First-principles data

formula & symmetry & case & theory & result \\
\hline
TiPdSi & P$\bar{6}$2m & - & GGA-PBEsol & lowest zone-centre optic mode frequency (negative when imaginary) 106.0 cm-1 \\
KV$_2$S$_2$O & P4/mmm & (001) biaxial strain, ε = +1.6% & GGA-PBEsol & out-of-plane strain ε$_⊥$ for the (001) orientation -0.867 % \\